| Compound | Symmetry | Case | Method | Remark | Result |
|---|---|---|---|---|---|
| monoclinic HfO2 | #14 | Ru dopant on a Hf site, net spin 1 μB at charge -3 and 0 μB at charge -4, in a metastable form at charge -3 | r2SCAN | one charge is never the lowest (negative U); the host also self-traps holes; such energies were too low in their lab check | E_em for hole capture at q = -4 (vertical, if radiative) 2.32 eV |
| beta-Si3N4 | #176 | O dopant on a N site, on the N site with 3 Si neighbours at a mean 1.73 Å, net spin 1 μB at charge 0 and 0 μB at charge -1 | DD-r²SCAN | one charge is never the lowest (negative U); such values missed their lab check | E_em for electron capture at q = 0 (vertical, if radiative) 1.14 eV; vertical photoionization energy for electron emission from charge state -1 3.76 eV; E_em for hole capture at q = -1 (vertical, if radiative) 3.19 eV; E_abs for hole photoemission to the valence band from q = 0 (vertical) 5.81 eV |